Within LDA, the (010) surface of CuNiSbS3 [P212121] (11.1 Å film) (remark: doubtful: it includes the strain energy of another functional's geometry) is found to have a surface energy of 0.9 J/m².

La3Pt2In3 [P-62m] was studied in optB88-vdW+U+SOC, where its density of states within about 0.4 eV of the Fermi level equals 0.646 states/eV per atom.

Sc6Te5BrS6 [C2/m] (small pair separation) was studied in r2SCAN, where its density of states within about 0.4 eV of the Fermi level equals 0.245 states/eV per atom and its interaction energy of the pair (negative for attraction) equals -1.159 eV.

Within HSE06, a (11-20)-oriented AgIr3Sc4 surface [R-3m] (4.6 Å slab) is found to have a work function of 3.6 eV.

Within PBEsol, Ru2LaSb2 [I4/mmm] is found to have a lowest optical phonon at the zone centre (negative if imaginary) of 86.30 cm⁻¹.

Sn5AlZr10 [Amm2] (distant pair) was studied in HSE06, where its density of states within about 0.4 eV of the Fermi level equals 0.435 states/eV per atom.

TiTa2Se4 [C2/m] was studied in r2SCAN, where its magnetic moment equals 0.2 μB per atom.

Within PBEsol, a Cl-for-O substitution (Cl_{O}) (next to 2 Ge and 1 Ti) in TiGeO4 [Pmc21] (1/16 substitution) is found to have a substitution energy of 3.3 eV.

Within PBEsol, Pd4Cu5 [Immm] is found to have a density of states within about 0.2 eV of the Fermi level of 0.532 states/eV per atom, a shear modulus (Hill average) of 58.91 GPa, a Young's modulus (Hill average) of 159.7 GPa, a Poisson's ratio (Hill average) of 0.355, a longitudinal speed of sound in a polycrystal of 4.957 km/s and a transverse speed of sound in a polycrystal of 2.350 km/s.

Within HISS+SOC, the (100) surface of Ta4CoSi [I422] (12.2 Å film) is found to have a calculated band gap of 0.0 eV.

Within r2SCAN, Rb substituting for Cs in Cs2InF5 [P4/mmm] (1 in 8) is found to have a lattice constant a of 6.626 Å, a lattice constant c of 4.240 Å, a mean distance from the doped site to its 10 nearest neighbours of 3.146 Å and a change in volume per atom of -1.311 %.

Within MS1, F substituting for O (3-fold site) in K2Li2RhO4 [C2/m] (1 in 16) (remark: doubtful: it includes the strain energy of another functional's geometry) is found to have a substitution energy of -1.4 eV.

Ag3MnS4 [I-42m] was studied in LDA (remark: doubtful: it includes the strain energy of another functional's geometry), where its formation energy equals -0.2 eV per atom.

Within PBEsol, AlRbS2 [Ama2] is found to have a volume of 31 Å³ per atom.

Within HSE06, the (010) surface of KNa2P [Pmmn] (9.6 Å film) is found to have a calculated band gap of 0.9 eV.

Within PBEsol, a (110) surface slab of Ru3NbTi2 (film thickness ~9 Å, {110}-oriented with respect to the parent cubic axes, Ir in place of the outermost Ru) is found to have a work function of 4.5 eV.

Within MS-PBEl, Ir2Zn2B [P4/mbm] is found to have a density of states within about 0.2 eV of the Fermi level of 0.390 states/eV per atom.

Within SOGGA11-X, a neutral Sc self-interstitial (Sc_{i}) in Sn2Pt2NbSc [Pmn21] (24 atoms per supercell) (remark: doubtful: the moment doesn't fit the electron count, so bands are partly filled on this k-mesh) is found to have a calculated gap between filled and empty levels of 0.000 eV, a net spin moment of the cell of 0.500 μB and a largest spin moment on one atom of 0.277 μB.

Within r2SCAN+rVV10, a Nb-for-Bi substitution (Nb_{Bi}) (site 1 of 3) in nevskite (BiSe) (1/18 substitution) is found to have a net spin moment of the cell of 2.025 μB and a largest spin moment on one atom of 1.466 μB.

A Pb-for-Pd substitution (Pb_{Pd}) in L12 Pd3Fe (1/24 substitution) was studied in HISS (remark: doubtful), where its net spin moment of the cell equals 34 μB.

NiPt3AgFe5 [Pmm2] was studied in PBEsol, where its volume equals 13 Å³ per atom.

Within PBEsol, Sn2CaTe3 [P-3m1] is found to have a bulk modulus of 44 GPa.

NbMoW2 [Imm2] was studied in r2SCAN, where its density equals 14.20 g/cm³, its mean distance to the nearest neighbour equals 2.750 Å, its lattice constant a equals 3.192 Å, its lattice constant b equals 4.520 Å, its lattice constant c equals 18.05 Å and its mean distance from Mo to its 8 nearest neighbours equals 2.765 Å.

Within r2SCAN, Nb2TaSi2 [P4/mbm] is found to have a bulk modulus of 211 GPa.